Calculated properties

cesium thallium bromide CsTlBr<sub>2</sub> in R-3m, Cl<sub>Br</sub> center, 1 in 14 / DFT (PBEsol) / substitution energy E<sub>sub</sub>: -0.2 eV
BaPt<sub>4</sub>Al<sub>4</sub> intermetallic in I4/m, (100) surface, 8.7 Å film / DFT (PBEsol) (remark: doubtful) / DOS within ~0.2 eV of E<sub>F</sub>: 0.510 states/eV per atom
double perovskite MoLa<sub>2</sub>LiO<sub>6</sub> / HISS (remark: doubtful: the cell may not be fully relaxed) / theoretical largest gap near E<sub>F</sub>: 2.457 eV / theoretical E<sub>gap</sub> (HOMO-LUMO): 2.457 eV
TiRhCoZn intermetallic in F-43m, (110) surface, 4.2 Å film / DFT (r2SCAN) / surface energy: 2.2 J/m^2